First-principles data

Crystal & System & Functional & Remark & Mean initial-state O 1s core-level shift (CLS) in binding energy vs. the same atoms without the defect [eV] \\
\hline
amorphous In-Ga-O with In:Ga = 2:1 & 16 O atoms (those within 4 Å of the defect) at an O vacancy holding one H (charge -1; as H on metal; the missing O was bonded to 2 In and 1 Ga; nearest metals Ga at 1.5 Å, In at 2.0 Å, In at 2.6 Å, In at 3.2 Å and Ga at 3.2 Å) & r²SCAN & not checked against measurements; a learned potential made the glass; it may ionize in a larger cell; metals trap two of the electrons, and in HSE06 such forms are almost never as stable as charge +1; without the cell's charged background, about 0.2 eV higher per unit of positive charge & -0.06 \\
amorphous Ga-Zn-O with Ga:Zn = 1:1 & 12 non-hydroxyl O atoms (those within 4 Å of the defect) at interstitial H (charge +1; as a hydroxyl; nearest metals Zn at 2.3 Å, Zn at 2.4 Å, Zn at 2.4 Å, Zn at 2.6 Å and Ga at 3.6 Å) & r²SCAN & not checked against measurements; a learned potential made the glass; without the cell's charged background, about 0.2 eV higher per unit of positive charge & 0.03 \\
amorphous Ga-Zn oxide (Ga:Zn = 2:1) & 16 O atoms (those within 4 Å of the defect) at an O vacancy holding two H (charge 0; as two H on metals; the missing O was bonded to 2 Ga and 1 Zn; nearest metals Ga at 2.0 Å, Zn at 2.0 Å, Ga at 2.3 Å, Ga at 3.2 Å and Ga at 3.2 Å) & r²SCAN & not checked against measurements; a learned potential made the glass & 0.28 \\